DFT results

Crystal & System & Method & Remark & Sole stable charge state within the In0.5Ga0.5As band gap [e] \\
\hline
C_As near the interface of Al2O3 on In0.5Ga0.5As(001) with As termination & 3.8 Å beneath the top (001) surface of In0.5Ga0.5As, As-terminated, in contact with Al2O3, interface 1 & hybrid DFT (HSE06) & one site in one model; shallow levels aren't counted & -1 \\